Task: estimate the optB88-vdW//rev-vdW-DF2 result for CH₃C(CH₂)OH on Rh(211) (remark: the same calculation in rev-vdW-DF2 missed its lab check on binding energies).
Answer: harmonic free energy of adsorption at 10 Pa (200 °C) -0.47 eV, harmonic free energy of adsorption at 10 Pa (300 °C) -0.20 eV and harmonic free energy of adsorption at 10 Pa (400 °C) 0.06 eV

Q: What does optB88-vdW//rev-vdW-DF2 give for SiHF3 adsorbed on Si-terminated IrSi(011) (axes b < a < c) (remark: the same calculation in rev-vdW-DF2 missed its lab check on binding energies)?
A: The harmonic free energy of adsorption at 10 Pa (200 °C) is 0.79 eV, the harmonic free energy of adsorption at 10 Pa (300 °C) is 1.00 eV and the harmonic free energy of adsorption at 10 Pa (400 °C) is 1.21 eV.

Q: What does rev-vdW-DF2 give for CF₃C(O)CCOH on Ir(211) (remark: this method missed its lab check on binding energies)?
A: The harmonic free energy of adsorption at 10 Pa (200 °C) is -2.79 eV, the harmonic free energy of adsorption at 10 Pa (300 °C) is -2.46 eV and the harmonic free energy of adsorption at 10 Pa (400 °C) is -2.14 eV.

Q: What does rev-vdW-DF2 give for HCHO adsorbed on Si-terminated tetragonal MoSi2(112) (remark: this method missed its lab check on binding energies)?
A: The harmonic free energy of adsorption at 10 Pa (200 °C) is -0.46 eV, the harmonic free energy of adsorption at 10 Pa (300 °C) is -0.20 eV and the harmonic free energy of adsorption at 10 Pa (400 °C) is 0.06 eV.

Task: estimate the rev-vdW-DF2 result for adsorbed Br atom on W(110) (remark: this method missed its lab check on binding energies).
Answer: harmonic free energy of adsorption at 10 Pa (200 °C) -2.89 eV, harmonic free energy of adsorption at 10 Pa (300 °C) -2.68 eV and harmonic free energy of adsorption at 10 Pa (400 °C) -2.47 eV

Task: estimate the rev-vdW-DF2 result for aluminum with 3 N(CH₃)₂ ligands on the Al/Co-terminated CoAl(110) surface (remark: this method missed its lab check on binding energies).
Answer: harmonic free energy of adsorption at 10 Pa (200 °C) -1.07 eV, harmonic free energy of adsorption at 10 Pa (300 °C) -0.77 eV and harmonic free energy of adsorption at 10 Pa (400 °C) -0.47 eV

Task: estimate the optB88-vdW//rev-vdW-DF2 result for RhCl(PF3)2 adsorbed on Si-terminated MnP-type RhSi(011) (axes b < a < c) (remark: the same calculation in rev-vdW-DF2 missed its lab check on binding energies).
Answer: harmonic free energy of adsorption at 10 Pa (200 °C) -2.47 eV, harmonic free energy of adsorption at 10 Pa (300 °C) -2.19 eV and harmonic free energy of adsorption at 10 Pa (400 °C) -1.91 eV

Q: What does RPBE//rev-vdW-DF2 give for AlClI₂ on Al-terminated Al₃Ta(110) (remark: the same calculation in rev-vdW-DF2 missed its lab check on binding energies)?
A: The harmonic free energy of adsorption at 10 Pa (200 °C) is -0.17 eV, the harmonic free energy of adsorption at 10 Pa (300 °C) is 0.10 eV and the harmonic free energy of adsorption at 10 Pa (400 °C) is 0.37 eV.

Task: estimate the rev-vdW-DF2 result for CH₃C(CH₃)NC(CH₃)O on Cu(111) (remark: this method missed its lab check on binding energies).
Answer: harmonic free energy of adsorption at 10 Pa (200 °C) 0.70 eV, harmonic free energy of adsorption at 10 Pa (300 °C) 1.02 eV and harmonic free energy of adsorption at 10 Pa (400 °C) 1.33 eV

Task: estimate the r2SCAN+rVV10//rev-vdW-DF2 result for SiBr₂I₂ adsorbate on the silicon-terminated (111) face of TiSi₂ in the C54 structure (remark: the same calculation in rev-vdW-DF2 missed its lab check on binding energies).
Answer: harmonic free energy of adsorption at 10 Pa (200 °C) 0.73 eV, harmonic free energy of adsorption at 10 Pa (300 °C) 1.00 eV and harmonic free energy of adsorption at 10 Pa (400 °C) 1.27 eV

Q: What does rev-vdW-DF2 give for SiCl₄ on Mo(321) (remark: this method missed its lab check on binding energies; some starts fell apart, so it may be short-lived)?
A: The harmonic free energy of adsorption at 10 Pa (200 °C) is 0.38 eV, the harmonic free energy of adsorption at 10 Pa (300 °C) is 0.61 eV and the harmonic free energy of adsorption at 10 Pa (400 °C) is 0.83 eV.

Q: What does optB88-vdW//rev-vdW-DF2 give for cyclo-C(CH₂CH₃)CH₂CH₂CH₂CH₂CH_ads at the Ru(10-11) surface (remark: the same calculation in rev-vdW-DF2 missed its lab check on binding energies)?
A: The harmonic free energy of adsorption at 10 Pa (200 °C) is -0.24 eV, the harmonic free energy of adsorption at 10 Pa (300 °C) is 0.04 eV and the harmonic free energy of adsorption at 10 Pa (400 °C) is 0.32 eV.

Q: What does rev-vdW-DF2 give for AlCp adsorbed on Al/Ni-terminated NiAl(110) (remark: this method missed its lab check on binding energies)?
A: The harmonic free energy of adsorption at 10 Pa (200 °C) is -1.11 eV, the harmonic free energy of adsorption at 10 Pa (300 °C) is -0.87 eV and the harmonic free energy of adsorption at 10 Pa (400 °C) is -0.63 eV.

Task: estimate the rev-vdW-DF2 result for CH₂CHCCH on a NiSi(010) surface terminated by both Ni and Si atoms (indexed with b < a < c) (remark: this method missed its lab check on binding energies).
Answer: harmonic free energy of adsorption at 10 Pa (200 °C) -1.94 eV, harmonic free energy of adsorption at 10 Pa (300 °C) -1.63 eV and harmonic free energy of adsorption at 10 Pa (400 °C) -1.32 eV

Q: What does optB88-vdW//rev-vdW-DF2 give for CoI₂ on Co(0001) (remark: the same calculation in rev-vdW-DF2 missed its lab check on binding energies)?
A: The harmonic free energy of adsorption at 10 Pa (200 °C) is -2.71 eV, the harmonic free energy of adsorption at 10 Pa (300 °C) is -2.44 eV and the harmonic free energy of adsorption at 10 Pa (400 °C) is -2.17 eV.

Q: What does rev-vdW-DF2 give for adsorbed cyclo[CH(SiH₃)CHCHCHCH] on the Si-terminated PtSi(011) surface (axes b < a < c) (remark: this method missed its lab check on binding energies)?
A: The harmonic free energy of adsorption at 10 Pa (200 °C) is -0.59 eV, the harmonic free energy of adsorption at 10 Pa (300 °C) is -0.30 eV and the harmonic free energy of adsorption at 10 Pa (400 °C) is -0.01 eV.